Sodium substituting for silicon (NaSi) in 4H-SiC (4H polytype, quasicubic silicon site, -3 charge state) was studied in PBEsol (remark: from a small supercell, whose images affect the defect strongly), where its distance between Na and its 3 nearest C neighbours equals 2.16 angstrom, its spring constant along the Na–C axis for each of the 3 nearest C atoms equals 6.4 eV/Å², its Na–C distance (4th nearest C atom) equals 2.19 angstrom and its bond-stretching force constant k between Na and its 4th closest C atom equals 5.7 eV/Å².